Simulation summary

According to r2SCAN meta-GGA, NaTlFe₂Te₄ (space group C2, monoclinic) (remark: doubtful: it relaxed to a cell whose proportions differ from the given one's by over 8%) has a net magnetic moment μ of 0.0 μB per atom.
According to rVV10, Ge₂InSbSe₅ (space group R3m, rhombohedral) has a cell volume per atom of 27 Å3/atom.
At the optB88-vdW level, ordered Cd₀.₅Mg₀.₅S₀.₅Se₀.₅ (space group Cm, monoclinic) (remark: doubtful: it includes the strain energy of another functional's geometry) shows an E_f of -1.1 eV per atom.
According to r2SCAN+D3(BJ)-ATM, BiSeBr (space group P2₁/m, monoclinic) has a cell volume per atom of 32 Å3/atom.
At the HSE06 hybrid DFT level, ordered PdGe₀.₂Si₀.₈ (space group P4/mmm, tetragonal) (remark: doubtful) shows an average DOS within approximately ±0.2 eV of the Fermi level of 0.288 states/eV per atom.
At the r2SCAN+D3(BJ)-ATM level, HgZn3STe3 (space group R3m) shows an E_f of -0.5 eV per atom.
At the PBEsol+D3 level, ordered In₀.₅Al₀.₅P₀.₁₂₅As₀.₈₇₅ (space group R3m, rhombohedral) (remark: doubtful: it includes the strain energy of another functional's geometry) shows an E_f of -0.3 eV per atom.
According to r2SCAN meta-GGA, Ga₅N₂P₂As (space group R3m, rhombohedral) has a cell volume per atom of 17 Å3/atom.
According to r2SCAN meta-GGA, NaBiOTe (space group P4/nmm, tetragonal) has a cell volume per atom of 23 Å3/atom.
According to HSE06 hybrid DFT, Mg4ZnO5 (space group I4/mmm) (+1.2% biaxial strain in the (001) plane) has a theoretical smallest direct gap of 5.375 eV.
At the r2SCAN+SOC level, Ir4RhAl5 (space group P4/m) shows an E_f of -1.0 eV per atom.
According to HSE06 hybrid DFT, Cs2TiSe3 (space group Cmcm) (+1% biaxial strain in the (010) plane) (remark: without LO-TO splitting) has a maximum zone-center phonon frequency (no LO-TO splitting) of 361 1/cm.
According to r2SCAN meta-GGA, YSc₂Ga₂N₅ (space group R3̄m, rhombohedral) has an E_f of -1.3 eV per atom.
According to DFT (PBEsol), Sr2InTaO6 (space group C2/m) (remark: without LO-TO splitting) has a maximum zone-center phonon frequency (no LO-TO splitting) of 806 1/cm.
According to optB88-vdW, InCuOS (space group R-3m) (remark: doubtful: it includes the strain energy of another functional's geometry) has an E_f of -0.9 eV per atom.
At the DFT-LDA level, PbSiGe₂ (space group C2/m, monoclinic) shows a cell volume per atom of 25 Å3/atom.